Hf2CoAu(010) (space group P2_1/m) (6.2 Å film) was studied in PBEsol, where its work function Φ equals 4.08 eV.

A (11-20) film of RuCo2PtAl4 (about 8 Å thick ({110} on the underlying cubic axes), with Ge for the outermost Al) was studied in PBEsol, where its work function Φ equals 4.86 eV.

Within HSE06, TiNbMnRu(110) (space group P4mm) (15.0 Å film) is found to have a work function Φ of 4.52 eV.

LaCrAs2(11-20) (space group R-3m) (4.0 Å film) was studied in GAM, where its work function Φ equals 3.50 eV.

PtPd4Bi(100) (space group C2/m) (9.3 Å film) was studied in r²SCAN+SOC, where its work function Φ equals 4.84 eV.

Within HSE06, Pt4Cu5(100) (space group I4/mmm) (11.8 Å film) is found to have a work function Φ of 4.75 eV.

A neutral S vacancy (VS) (next to 1 Pt and 2 Sn) in a sheet of TaSnPtS6 (27-atom cell) was studied in r2SCAN (remark: doubtful), where its work function Φ equals 5.34 eV.

Within r2SCAN, the (10-10) surface of Ni3In (space group P63/mmc) (4.6 Å film) (remark: doubtful) is found to have a work function Φ of 4.37 eV.

Within PBEsol, Mg3La3Pt2Pd(10-10) (space group P-62m) (6.6 Å film) is found to have a work function Φ of 2.80 eV.

Within HSEsol, W5Mo4(110) (space group I4/mmm) (13.3 Å film) is found to have a work function Φ of 4.77 eV.

Within HISS, the (101) surface of MoSi2-type Au2Al (space group I4/mmm) (9.3 Å film) is found to have a work function Φ of 4.62 eV.

Ti2Pt2Pd(100) (space group P4/mbm) (7.3 Å film) was studied in HSE06, where its work function Φ equals 4.41 eV.

MgHfZn2(110) (space group Fm-3m) (9.1 Å film) was studied in r2SCAN, where its work function Φ equals 4.41 eV.

The (001) surface of NbAu4 (space group I4/mmm) (10.2 Å film) was studied in HSE06 (remark: doubtful), where its work function Φ equals 5.02 eV.

Y2Sb(100) (space group P4/nmm) (11.0 Å film) was studied in r2SCAN, where its work function Φ equals 3.34 eV.

A (110) film of Hf4C3N (about 11 Å thick ({100} on the underlying cubic axes)) was studied in rev-vdW-DF2, where its work function Φ equals 3.77 eV.

Within AM05, Ga substituting for Hg in a sheet of CdHgTe2 (1 in 8) (remark: doubtful) is found to have a work function Φ of 4.08 eV.

Within HISS, a (10-10) film of Ni6Zn2Ge (about 12 Å thick (on the ordered crystal's own axes), with Pd for the outermost Ni) is found to have a work function Φ of 4.68 eV.

Within HSE06, Ta2WCu(110) (space group P4/mmm) (6.9 Å film) is found to have a work function Φ of 4.83 eV.

Within TASK, a (110) film of YPdNiIn (about 9 Å thick, with Pb for the outermost In) is found to have a work function Φ of 2.79 eV.

Within HISS, a (100) film of Rh6CoPt2 (about 11 Å thick (on the ordered crystal's own axes)) (remark: doubtful) is found to have a work function Φ of 4.52 eV.

Within r²SCAN+SOC, the (110) surface of Hf2Zr3N5 (space group I4/mmm) (9.1 Å film) is found to have a work function Φ of 1.96 eV.

Nb2Ni(100) (space group I4/mcm) (6.2 Å film) was studied in r2SCAN, where its work function Φ equals 3.50 eV.

Within PBEsol, a (110) film of Zr2NbAg (about 7 Å thick) is found to have a work function Φ of 4.18 eV.